First-principles data

Ge(111), with one H on each top Ge atom, etch step (*Ge)2Ge(OH)2 + H2O(g) + NH3(g) → (*Ge)Ge(OH)3 + *GeH + NH3(g) (H2O breaking the Ge-Ge back bond, with NH3 as the proton's relay; once the site has reacted with 1 H2O), 1.25 nm² cell by r2SCAN+rVV10 (remark: its k-points omit Γ, so the gap may be too wide) → slab HOMO energy vs. vacuum before the reaction step -4.83 eV, lowest unoccupied level of the slab relative to the vacuum level before reaction -3.28 eV, position of the slab's highest occupied electronic level after the step and loss of any gaseous product (vacuum level set to zero) -4.75 eV, E_LUMO − E_vac of the slab (after the step, any gaseous product desorbed) -3.22 eV
(101) surface of α-cristobalite SiO2 with 4.9 Q³ silanols per nm², reaction O-WF4(OH)* + H2O → O-WF3(OH)2* + HF (co-reactant's ligand exchange; following O-H* + WF6 → O-WF5* + HF and then O-WF5* + H2O → O-WF4(OH)* + HF; the grafted W is bonded to one O of the surface), 1.63 nm² supercell by r2SCAN+rVV10 → slab HOMO energy vs. vacuum before reaction -8.62 eV, slab LUMO energy relative to vacuum before the reaction step -4.70 eV, ε_HOMO of the product slab relative to the vacuum level after removal of any volatile product -8.49 eV, E_LUMO of the reacted slab vs. vacuum (any gas-phase product removed) -4.59 eV
otherwise clean AlN(11-20), reaction Cl* + H* → HCl(g) (recombinative desorption) at two bonded surface atoms (Al-Cl and N-H), 1.07 nm² supercell by r2SCAN+rVV10 (remark: its k-points omit Γ, so the gap may be too wide) → slab HOMO energy vs. vacuum before reaction -6.22 eV, slab LUMO energy relative to vacuum before the reaction step -2.64 eV, ε_HOMO of the product slab relative to the vacuum level after removal of any volatile product -6.06 eV, E_LUMO of the reacted slab vs. vacuum (any gas-phase product removed) -2.03 eV
Si(110), with one H on each top Si atom, etch step F2(g) → F (on the site's neighbour Si) + F (on the site's own Si), with the surface's Si-Si (the named bond) parted (the first reaction of F2 near the Si-Si chain bond of (*Si)(*SiH)2SiH), 1.25 nm² cell by r2SCAN+rVV10 (remark: its k-points omit Γ, so the gap may be too wide) → slab HOMO energy vs. vacuum before the reaction step -5.31 eV, lowest unoccupied level of the slab relative to the vacuum level before reaction -3.23 eV
β-Si3N4(0001) with 6.0 Si-H and 6.0 NH per nm², etch step (*N)2(*NH)SiH + HF(g) + HF(g) → (*N)2SiHF···*NH2 + HF(g) (HF adding across the Si-N back bond (to *NH), with a second HF as the proton's relay), 1.50 nm² cell by r2SCAN+rVV10 → position of the slab's highest occupied electronic level after the step and loss of any gaseous product (vacuum level set to zero) -5.47 eV, E_LUMO − E_vac of the slab (after the step, any gaseous product desorbed) -0.91 eV, Δμ per cell along the outward normal (final minus initial surface, any gaseous product removed) -0.27 e Å
H/Si0.5Ge0.5(100)-(2×1) at a coverage of one H on each dimer atom, etch step Cl2(g) → Cl (on a further Ge) + Cl (on a further Si), with the surface's Si-Ge parted (the first reaction of Cl2 near the Ge-Si back bond of (*Ge)(*Si)(*SiH)GeH), at a site with one Ge that starts bonded to H at 1.54, Si at 2.40, Si at 2.46 and Ge at 2.44 Å, 1.22 nm² cell by r2SCAN+rVV10 (remark: its k-points omit Γ, so the gap may be too wide; one random arrangement of the alloy) → slab HOMO energy vs. vacuum before the reaction step -5.06 eV, lowest unoccupied level of the slab relative to the vacuum level before reaction -3.38 eV
bare monoclinic HfO2(-111), reaction InMe3 → InMe2* + Me* (dissociative adsorption), 1.31 nm² cell by r2SCAN+rVV10 → slab HOMO energy vs. vacuum before reaction -6.86 eV, slab LUMO energy relative to vacuum before the reaction step -2.34 eV, Δμz (outward), adsorbed-product state minus pre-step surface 0.09 e Å
4H-SiC(000-1) with a monolayer of H (one on each outermost C atom), etch step (*Si)3CH + H(g) → (*Si)2CH2 + *Si• (H• breaking the C-Si back bond, from the C side), 0.98 nm² surface cell by r2SCAN+rVV10 (remark: on the hexagonally stacked one of this polytype's two terraces) → slab HOMO energy vs. vacuum before the reaction step -4.08 eV, lowest unoccupied level of the slab relative to the vacuum level before reaction -1.15 eV, change in surface-normal dipole per cell at the TS vs. the pre-reaction surface (outward positive) -0.07 e Å